Calculated properties

SevenNet-l3i5 (machine-learned potential) predicts that Ba2SrZr3O9 (space group P-3m1) has a heat of formation of -3.22 eV per atom. r2SCAN predicts that MgZn2Te3 (space group P3m1, No. 156) (-1.6% (11-20) biaxial strain) has a lattice parameter along the a axis of 4.355 Å, a c-axis length of 21.37 Å, a density of 5.016 g/cm^3, a nearest-neighbor distance averaged over all atoms of 2.649 Å, a minimum first-shell coordination distance d_min of Mg of 2.722 Å and a maximum first-shell bond length around magnesium of 2.772 Å. PBEsol predicts that tantalum nitride (space group P6_3mc, No. 186) (remark: doubtful) has a mean Fermi speed of 3.073 10⁵ m/s. MACE-MPA-0 (machine-learned potential) gives TiAuCu2 (space group P4/mmm, No. 123) (-2% (001) biaxial strain) a strain energy per atom of 3.613 meV/atom and a mean in-plane normal stress in the tension-positive convention of -1.881 GPa. optB88-vdW gives YAlO3 (space group R-3c) a calculated Eg^dir of 5.080 eV. PBE gives YGaAl2O6 (space group R32, No. 155) (+3% (0001) biaxial strain) a cell volume per atom of 11.0 A^3/atom. PBE gives SiGe5N8 (space group I-4) (-2% biaxial strain in the (001) plane) a cell volume per atom of 11.1 A^3/atom. PBE gives ZrO2 (space group P42/nmc) a bulk modulus of 165 GPa. In the lab, ZrO2 (ZrO2 type, 7-coordinated, P21/c) shows a bulk modulus of 210 GPa. AM05 gives Pt8In2Se (space group P4/mmm, No. 123) an average DOS within approximately ±0.4 eV of the Fermi level of 0.430 states/eV per atom. PBE predicts that MnPTe3 (space group C2/m, No. 12) has a net magnetic moment μ of 0.76 μ_B/atom. revPBE gives Al2SiO5 (space group C2/c, No. 15) (remark: doubtful: it includes the strain energy of another functional's geometry) a ΔE (vs. P-1 phase) of 98.05 meV/atom. LDA gives Fe2NiCu (space group Cm, No. 8) an average DOS within approximately ±0.2 eV of the Fermi level of 0.951 states/eV per atom, a mean Fermi speed of 2.663 10⁵ m/s, a spin polarisation near the Fermi level of -14.33 % and a largest single-site spin moment (m_max) of 2.158 μ_B. r2SCAN predicts that Sn4PtS2Se8 (space group P3m1, No. 156) (remark: doubtful: it includes the strain energy of another functional's geometry) has a heat of formation of -0.42 eV per atom. SevenNet-l3i5+D3(BJ) (machine-learned potential) gives MoSTe (space group P-3m1, No. 164) (+0.8% (0001) biaxial strain) a cell volume per atom of 21.0 A^3/atom. PBE gives In2Ge2O7 (space group Fd-3m) (+2.4% uniaxial strain along [111]) a lattice parameter along the a axis of 9.891 Å, a density of 6.688 g/cm^3, a nearest-neighbor distance averaged over all atoms of 1.970 Å, a minimum first-shell coordination distance d_min of Ge of 1.893 Å and a maximum first-shell bond length around germanium of 1.957 Å. r2SCAN predicts that LaSc2S4Cl (space group P4/mmm, No. 123) has an electron effective mass m* of 0.71 m₀.